Calculated properties

## La₃AgGeS₇ (space group P6₃, No. 173)
HSE results
total magnetic moment per atom: 0.00 μB per atom

## POIBr₂ (space group P1̄, No. 2)
rev-vdW-DF2 results
total magnetic moment per atom: 0.00 μB per atom

## Sr4Bi2O (space group I4/mmm)
r²SCAN results
total magnetic moment per atom: 0.00 μB per atom

## Ca₃Ni₅Ga (space group P1̄, No. 2)
r²SCAN results
total magnetic moment per atom: 0.00 μB per atom